Simulation summary

BEEF-vdW on rev-vdW-DF2 geometries run on pristine (100) face of ZrN, ordered monolayer of the phosphonic acid C12H27O3P (R-PO(OH)2 → RPO3H* + ½ H2, R = dodecyl), Γ = 3.18 molecules nm⁻², 1/cell (remark: not checked against measurements) finished: reaction energy per molecule (from the uncoated surface and the gas, negative if favourable) = -4.36 eV, work function of the uncoated surface = 2.71 eV
harmonic transition-state theory on optB88-vdW//rev-vdW-DF2 run on reaction Ni(CH2CHCH2)(Cp)* → Ni(CH2CHCH2)* + (Cp)* on Ni/Si-terminated NiSi(111) precovered with 5.2 Cl per nm², periodic surface cell of 1.16 square nanometres (remark: the same calculation in rev-vdW-DF2 missed its lab check on clean surfaces' barriers; the saddle has no imaginary mode on a rigid slab; the layer rearranges into a higher form than its reference, and a lower one may exist; the search may have missed a lower arrangement of the layer; DFT didn't follow the whole path; may be too fast, as any rise to the separated fragments isn't counted) finished: log10 of the forward rate constant in s⁻¹ (200 °C) = 3.2, log10 of the forward rate constant in s⁻¹ (300 °C) = 4.5, log10 of the forward rate constant in s⁻¹ (400 °C) = 5.5, log10 of the reaction probability per collision from the gas (300 °C, if the layer doesn't block it) = -5.3
transition-state theory on ωB97M-V//r2SCAN+rVV10 run on otherwise clean InP(111)A (2×2), reaction H2(g) + CH3* → H* + CH4(g) (exchange with a surface group; the molecule's H atom bonds to the surface group's C atom, and the rest of the molecule stays on the surface) at a surface In atom, P-H at a neighbouring site, 1.80 nm² periodic surface cell (remark: not checked against measurements) finished: log10 of the rate of crossing the barrier in s⁻¹ (from the gas at 1 Torr, per free site, 400 °C) = -7.6, log10 of the rate of crossing the barrier in s⁻¹ (from the gas at 1 Torr, per free site, 550 °C) = -5.7, log10 of the rate of crossing the barrier in s⁻¹ (from the gas at 1 Torr, per free site, 700 °C) = -4.3
ωB97M-V/SMD//B3LYP-D4 run on second transition state in the aqueous oxidation of the Si-C bond of Si(OH)2F-CH2SiH3 (a cluster model of SiC or SiCO) by H2SO5, 3 further explicit waters, etchant at 1 mol/L, its parts already together, multistep oxidation; at this point: C-O forms, Si-C breaks, O-O breaks and 2 H transfers (remark: probably too high, as this functional overestimates saddles with a long O-O bond) finished: Si-C Wiberg bond order (bond to the leaving group) = 0.51, intrinsic atomic orbital charge on the central Si = 1.90 e, intrinsic atomic orbital charge on the leaving C = -0.99 e
r2SCAN on HSE06 geometries run on monoclinic hafnia, interstitial copper atom neighboring substitutional calcium on the hafnium site, charge +2, spin 1/2, about C1 symmetry, nucleus: Ca with 7 O at 2.18 to 2.39 Å and 1 Cu at 2.56 Å, part of the defect, 2.37 Å from the atom with the most spin finished: quadrupole coupling eQVzz/h of ⁴³Ca = -2.44 MHz, net spin on the atom (in its Voronoi cell) = 0.006 electrons
HSE06 ΔSCF on r2SCAN+rVV10 geometries run on Si(111), with one Cl on each top Si atom, F atom (bonded to Si of the surface; F-surface Si 1.57 Å; one of 2 alike) of reacted ClF3 (split into Cl (on Si), 2 × F (on Si) and Cl2FSi (with Cl2Si from the slab, with no bond to the surface)), coverage 0.87 per nm² (remark: not checked against measurements; other products may be lower) finished: core-level F 1s binding-energy shift (relative to F bonded to Cl in gaseous ClF3, a mean over 3 such atoms) = -0.51 eV
HSE06 on r2SCAN geometries run on amorphous In-Ga-Zn oxide (In:Ga:Zn = 2:1:1), O atom (bonded to 1 In, 1 Ga and 2 Zn; 3.09 Å from the defect) at an O vacancy (charge 0; the missing O was bonded to 3 In and 1 Zn; nearest metals In at 1.8 Å, Zn at 2.1 Å, In at 2.3 Å, In at 2.3 Å and Ga at 3.3 Å) (remark: such values missed their lab check; a learned potential made the glass) finished: quadrupole coupling C_Q of ¹⁷O = 4.08 MHz
PBEsol ΔSCF on r2SCAN+rVV10 geometries run on NH₂- and NH-covered beta-phase Si₃N₄(0001) (6.0 and 6.0 per nm², respectively), C atom (in C9H21O3Ti; bonded to H, O and 2 C; one of 3 alike) of the adsorbed product of the step N-H* + Ti(OiPr)4 → N-Ti(OiPr)3* + iPrOH, surface coverage 0.67 nm⁻² (remark: not checked against measurements; the product may have lower forms) finished: core-level C 1s binding-energy shift (relative to C bonded to H, O and 2 C in gaseous Ti(OiPr)4) = -0.99 eV
binary-encounter-Bethe (BEB) theory on G0W0 levels//ωB97X-D3(BJ) run on gaseous SiH3(NHtBu), name: (tert-butylamino)silane (remark: this method missed its lab check) finished: peak total electron-impact ionization cross section = 18.5 Å²
r2SCAN ΔSCF on r2SCAN+rVV10 geometries run on Ru(0001) surface with a monolayer of hydrogen adsorbed at fcc hollow sites, N atom (in C10H31N5Ta, which has no bond to the surface; bonded to H, 2 C and Ta) of reacted Ta(NMe2)5 (turned into C10H31N5Ta (with H from the slab, with no bond to the surface)), surface coverage 0.99 nm⁻² (remark: not checked against measurements; other products may be lower; the hole is probably overscreened in this small cell; a charge-transfer final state, so the main line may lie higher) finished: core-level N 1s binding-energy shift (relative to N bonded to 2 C and Ta in gaseous Ta(NMe2)5, a mean over 5 such atoms, after adding the adsorbate-free surface's work function) = 2.91 eV, final-state (screening) part of the N 1s shift (relative to N bonded to 2 C and Ta in gaseous Ta(NMe2)5, a mean over 5 such atoms, after adding the adsorbate-free surface's work function) = -0.99 eV
HSE06 run on zinc-blende Si₀.₅Ge₀.₅ (F4̄3m), interstitial vanadium atom, an ordered alloy, charge 0, spin 1/2, about C3v symmetry, nucleus: V with 4 Si at 2.42 to 2.53 Å and 6 Ge at 2.78 to 2.85 Å, part of the defect and with the most spin (remark: the ground state is unsure) finished: net spin on the atom (in its Voronoi cell) = 1.247 electrons, net s spin on the atom (in its PAW sphere) = 0.009 electrons, net p spin on the atom (in its PAW sphere) = 0.009 electrons, net d spin on the atom (in its PAW sphere) = 1.152 electrons
r²SCAN run on near-interface oxygen vacancy in the Al₂O₃/As-terminated GaAs(001) stack, 2.2 Å into the amorphous Al2O3 from interface 1, the upper As-terminated (001) face of GaAs against Al2O3, at a site bonded to 4 Al, Fermi level at the VBM of GaAs, against O2 molecules (remark: one site in one model; includes a wider rearrangement of the stack; not checked against measurements) finished: formation energy (charge +1) = 6.23 eV